Computed values

MoF<sub>5</sub>(ads) → MoF<sub>4</sub>(ads) + F(ads) on Si-terminated Mo<sub>3</sub>Si(110); optB88-vdW//rev-vdW-DF2 (remark: this method puts whole depositions too far uphill; a bond is so stretched that an adsorbate may be little more than its pieces); reaction energy with each species adsorbed separately: -0.73 eV
a-TiO<sub>2</sub> with a surface OH coverage of 4.1 per nm², reaction O-H* + Ru(dmpd)2 → O-Ru(dmpd)* + Hdmpd (Ru(dmpd)2 = bis(2,4-dimethylpentadienyl)ruthenium), slab cell with a surface area of 1.46 nm²; optB88-vdW//r2SCAN+rVV10 (remark: not checked against measurements; one patch of a glass that a learned potential made); E(adsorbed products) − E(separated reactants): -1.72 eV; ΔE<sub>r</sub> for non-interacting reactants going to non-interacting products: 0.23 eV; gaseous product desorption energy: 1.96 eV
reaction Ti(HN(CH3)2)(N(CH3)2)(NH2)* → Ti(N(CH3)2)(NH2)* + HN(CH3)2* on N/Ti-terminated TiN(100); RPBE//rev-vdW-DF2 (remark: this method puts whole depositions too far uphill); reaction energy with each species adsorbed separately: 0.06 eV
dissociation of adsorbed PH<sub>2</sub> into adsorbed PH and adsorbed H on the Ru/Si-terminated (110) surface of CsCl-type RuSi; RPBE//rev-vdW-DF2 (remark: not checked against measurements); reaction energy with each species adsorbed separately: 0.41 eV
the reaction AlH(CH3)2* → Al(CH3)2* + H* on Al-terminated Al3Ti(110); optB88-vdW//rev-vdW-DF2 (remark: this method puts whole depositions too far uphill); reaction energy with each species adsorbed separately: 0.02 eV
the reaction SiO* → O* + Si* on Ru(10-11); optB88-vdW//rev-vdW-DF2 (remark: not checked against measurements); reaction energy with each species adsorbed separately: -0.54 eV
AlH(CH3)2Cl* + RuCl3* → Al(CH3)2Cl* + RuHCl3* on RuAl(100) (Al termination); RPBE//rev-vdW-DF2 (remark: this method puts whole depositions too far uphill; a bond is so stretched that an adsorbate may be little more than its pieces); reaction energy with each species adsorbed separately: -0.48 eV
*CCHCHCHCCH<sub>2</sub>CH<sub>2</sub>CO → *CCHCHCHCCHCH<sub>2</sub>CO + *H over Rh(211); optB88-vdW//rev-vdW-DF2 (remark: not checked against measurements); reaction energy with each species adsorbed separately: -0.37 eV
elementary step CH<sub>3</sub>CH<sub>2</sub>CH<sub>2</sub>* → CH<sub>3</sub>CHCH<sub>2</sub>* + H* on the Si-terminated (011) surface of MnP-type RhSi (axes b < a < c); optB88-vdW//rev-vdW-DF2 (remark: not checked against measurements); reaction energy with each species adsorbed separately: 0.56 eV
reaction CH2NCH* → CH2N* + CH* on Mo/Si-terminated tetragonal MoSi2(110); RPBE//rev-vdW-DF2 (remark: not checked against measurements); reaction energy with each species adsorbed separately: -1.28 eV
amorphous Al2O3 with 7.2 OH per nm², reaction OH* + MeSH → SMe* + H2O (MeSH = methanethiol), 1.11 nm² cell; optB88-vdW//r2SCAN+rVV10 (remark: not checked against measurements; one patch of a glass that a learned potential made; the product isn't quite the equation's; the slab has a lower form); ΔE<sub>r</sub> for non-interacting reactants going to non-interacting products: 0.18 eV
methylated a-SiO<sub>2</sub> slab modeling SiOCH, bearing 2.8 Si-CH<sub>3</sub> groups and 1.4 OH groups per nm², reaction O-H* + Si(nPr)(OMe)3 → O-Si(nPr)(OMe)2* + MeOH (Si(nPr)(OMe)3 = trimethoxy(propyl)silane), slab cell with a surface area of 1.45 nm²; optB88-vdW//r2SCAN+rVV10 (remark: not checked against measurements; one patch of a glass that a learned potential made; the slab may have a lower form); E(adsorbed products) − E(separated reactants): -1.28 eV; ΔE<sub>r</sub> for non-interacting reactants going to non-interacting products: -0.88 eV; gaseous product desorption energy: 0.40 eV